Simulation summary

HSE06 predicts that Zn2SSe [I-42d] has a cell volume per atom of 21.5 Å³/atom.
PBEsol predicts that MoNbB2 [Amm2, #38] has a frequency of the lowest Γ-point optical mode (negative values denote imaginary frequencies) of 212.8 cm-1, a λe-ph of 0.469 and a mean free path le of conduction electrons at room temperature of 7.714 nm.
LAK gives FrK2F3 [P-3m1] an electron effective mass of 0.40 mₑ.
PBEsol gives AlSr [I4/mmm, #139] a theoretical band gap Eg of 0.00 eV.